DFT results

Task: estimate the HSE06 ΔSCF on r2SCAN+rVV10 geometries result for an O atom (in CHCl2HfO2; bonded to C and Hf; one of 2 alike) of the adsorbed product of the step O-HfCl3* + HCOOH → O-HfCl2(O2CH)* + HCl (earlier: HfCl4 binds at O-H and loses Cl as HCl) on α-cristobalite SiO2(101) with 4.9 single silanols per nm² (coverage 0.61 per nm²) (remark: its lab check passed, but had no case like this; the product may have lower forms).
Answer: core-level O 1s binding energy (from the vacuum level of the adsorbate-free surface, calibrated to one measured line) 538.55 eV and core-level O 1s binding-energy shift (relative to the substrate's own line) 0.59 eV